DFT results

aqueous [Cd(SO4)(H2O)5] complex, octahedral, singlet, ligand bound by 1 sulfuryl O; ligand, in any protonation state: sulfate / B3LYP-D4/C-PCM with 12 explicit outer waters / mean bond length from Cd to the ligand's sulfuryl O: 2.359 Å / mean bond length from Cd to water: 2.340 Å / number of hydrogen bonds donated to the outer waters: 8 / number of hydrogen bonds accepted from the outer waters: 8